DFT results

With r²SCAN, we obtain for BaSr5Nb36O96 [C2] an average volume per atom of 13.0 A^3/atom.